Simulation summary

At the DFT (r2SCAN) level, MnTi4Se8 (F-43m) shows a formation energy of -1.3 eV per atom.

According to DFT (r2SCAN), Y3Nb3Ru10B4 (Amm2) has a formation energy of -0.5 eV per atom.

According to DFT (r2SCAN), FeRhSb4 (P-1) has a formation energy of -0.2 eV per atom.

At the DFT (r2SCAN) level, WMnPd14 (P4/mmm) shows a formation energy of -0.1 eV per atom.

At the r2SCAN+U level, Rb4U3PuO12 (I4/mmm) shows a formation energy of -3.1 eV per atom.

According to DFT (r2SCAN), Zr2CuN (Cmcm) has a formation energy of -1.1 eV per atom.

At the DFT (r2SCAN) level, CaAgIn3 (I4mm) shows a formation energy of -0.3 eV per atom.

According to r2SCAN+rVV10, Cs2Ac2USe6 (C2/m) has a formation energy of -1.9 eV per atom.

According to DFT (r2SCAN), Pt5InSn (P4/mmm) has a formation energy of -0.4 eV per atom.

According to DFT (r2SCAN), CsIrS2 (R-3m) has a formation energy of -0.8 eV per atom.

According to DFT (r2SCAN), Ni6RhGe (C2/m) has a formation energy of -0.1 eV per atom.

At the r2SCAN+rVV10 level, C14H12Br4Hg2N4 (P-1) shows a formation energy of -0.1 eV per atom.